crystal & system & theory & remark & ⁷¹Ga QCC (C_Q) [MHz] \\
\hline
InGaZnO4 (amorphous) & Ga atom (bonded to 4 O; 3.30 Å from the defect) at an O vacancy holding two H (charge +2; as one H on metal and a hydroxyl; the missing O was bonded to 1 In, 1 Ga and 1 Zn; nearest metals Zn at 1.9 Å, Ga at 2.0 Å, In at 2.5 Å, Ga at 2.7 Å and Ga at 3.1 Å) & HSE06 on r2SCAN geometries & such values missed their lab check; a learned potential made the glass & 13.9 \\